monoclinic ZrO2 (P21/c), interstitial H next to interstitial H, charge -1, spin 1/2, about C1 symmetry, nucleus: Zr with 7 O at 2.04 to 2.31 Å, 4.01 Å from the atom with the most spin
functional: DD-PBE0 on HSE06 geometries
remark: hardly checked against measurements for such a metal; this charge is never the stable one; much of the isotropic part may be the PAW potential's error; the isotropic part is numerically unsure by about 3 MHz; the orbital term is left out, and may be large; the isotropic part lacks core polarization
isotropic ⁹¹Zr hyperfine coupling a: 5.52 MHz

monoclinic Hf1 O4 Zr1 (Pc), complex of carbon substituting for oxygen and a missing oxygen atom, polar orthorhombic phase, Hf and Zr in alternate (001) planes, charge -1, spin 1/2, on the O site with 1 Hf and 2 Zr at a mean 2.11 Å and the O site with 2 Hf and 2 Zr at a mean 2.19 Å, about C1 symmetry, nucleus: Zr with 6 O at 2.11 to 2.23 Å, with the most spin
functional: DD-PBE0 on HSE06 geometries
remark: this charge is never the stable one; the isotropic part is numerically unsure by about 3 MHz; the isotropic part lacks core polarization
isotropic ⁹¹Zr hyperfine coupling a: -161 MHz

tetragonal O4 Si1 Zr1 (I41/amd), nitrogen substituting for oxygen, charge 0, spin 1/2, about Cs symmetry, nucleus: Zr with 7 O at 2.12 to 2.30 Å and 1 N at 2.19 Å, 2.19 Å from the atom with the most spin
functional: r2SCAN on HSE06 geometries
remark: the isotropic part is numerically unsure by about 3 MHz; the isotropic part lacks core polarization; in a test radical the isotropic part was over 25% off the all-electron value
isotropic ⁹¹Zr hyperfine coupling a: 14.7 MHz